| compound | symmetry | functional | remark | result |
|---|---|---|---|---|
| orthorhombic Hf₃TeSe | Cmcm, #63 | optB88-vdW | doubtful: it includes the strain energy of another functional's geometry | alloy formation enthalpy from the I4/mmm parent compounds Hf₃Te₂ and Hf₃Se₂ 3.926 meV/atom |
| cubic AuZnGe | F-43m, #216 | PBEsol | - | stiffness matrix element C44 21.88 GPa; direction-averaged Drude plasma frequency 6.942 eV; (ρλ)_avg over directions 11.57 10⁻¹⁶ Ω m²; ν_VRH 0.430; polycrystalline longitudinal sound velocity 3.441 km s⁻¹; polycrystalline transverse sound velocity 1.204 km s⁻¹ |
| tetragonal FrRb₂TaO₄ | I-42m, #121 | PBEsol | - | calculated min. direct gap 3.359 eV |
| cubic Sc₂AuCu | Fm-3m, #225 | SCAN | - | formation energy per atom -0.8 eV/atom |